Simulation summary

At the DFT (PBEsol) level, the band of the bend of OH bonded to Si (3 modes per cell) at the reacting site after the step O-H* + HfCl4 → O-HfCl3* + HCl on amorphous SiO2 with 4.1 OH per nm² (1.5 nm² cell) (remark: not checked against measurements; one small patch, and a learned potential made the glass; the product may have lower forms) shows an IR intensity per cell with the field normal to the surface of 28 km/mol.
According to ωB97M-V//r2SCAN+rVV10, the reaction O-H* + Hf(MeCp)2Me(OMe) → O-Hf(MeCp)2Me* + MeOH (Hf(MeCp)2Me(OMe) = methoxo(methyl)bis(methylcyclopentadienyl)hafnium) on amorphous Al<sub>2</sub>O<sub>3</sub> with 7.2×10¹⁴ OH/cm² (2.22 nm² cell) (remark: not checked against measurements; one patch of a glass that a learned potential made; the slab has a lower form) has a reaction energy with the products still adsorbed, referenced to the separated reactants of -1.49 eV, a reaction energy from the separated reactants to the separated products of -0.92 eV and a by-product desorption energy of 0.57 eV.
At the optB88-vdW//rev-vdW-DF2 level, the elementary step BHOC(CH<sub>3</sub>)(CHC(CH<sub>3</sub>)(O))* → BOC(CH<sub>3</sub>)(CHC(CH<sub>3</sub>)(O))* + H* over the Ru(0001) slab (remark: the same calculation in rev-vdW-DF2 missed its lab check) shows an activation energy (E<sub>a</sub>) relative to the adsorbed reactant state of 0.29 eV.
According to r2SCAN with semicore states, a Ga atom (bonded to 5 O at 1.91 to 2.09 Å) in amorphous In-Ga-Zn-O (In:Ga:Zn = 2:1:2) (defect-free, quenched sample 1) (remark: such values missed their lab check; a learned potential made the glass) has a C_Q(⁷¹Ga) of -17.0 MHz.
At the scalar-relativistic CCSD(T) level, the isolated neutral Zn–Mo diatomic system (lowest electronic state found, head-on collision, by centre-of-mass energy) (remark: not checked against measurements) shows a minimum approach distance at an energy of 1 eV of 2.148 angstrom, a minimum approach distance at an energy of 3 eV of 1.939 angstrom, a minimum approach distance at an energy of 10 eV of 1.643 angstrom, a minimum approach distance at an energy of 30 eV of 1.356 angstrom, a minimum approach distance at an energy of 100 eV of 1.067 angstrom and a minimum approach distance at an energy of 300 eV of 0.825 angstrom.
At the LAK on r2SCAN geometries level, a Zn atom (bonded to 4 O; 3.18 Å from the defect) at an O vacancy (charge +2; the missing O was bonded to 2 In and 2 Zn; nearest metals Zn at 1.7 Å, In at 2.6 Å, Ga at 3.0 Å, Zn at 3.1 Å and Zn at 3.2 Å) in amorphous In-Ga-Zn-O (In:Ga:Zn = 1:1:2) (remark: such values missed their lab check; a learned potential made the glass; includes a lasting rearrangement of the glass) shows a ⁶⁷Zn quadrupole coupling constant (C_Q) of -28.8 MHz.
At the r2SCAN+rVV10 level, an individual Rh adatom on monolayer graphene shows a distance to the closest C atom at the energetically most favorable site of 2.28 angstrom, a height above the topmost atom of the clean surface at the most stable adsorption site of 1.79 angstrom, a Bader charge in the ground-state adsorption site of 0.33 e and an absolute Hirshfeld spin moment of the adatom at its most stable site of 0.89 Bohr magnetons.
At the PBEsol on HSE06 geometries level, a C-on-O substitution (C<sub>O</sub>) in O1 Zn1 (charge 0, spin 1, about C1 symmetry) shows a net spin magnetization summed over all C sites of 1.08 electrons, a net spin magnetization summed over all O sites of 0.46 electrons and a net spin magnetization summed over all Zn sites of 0.46 electrons.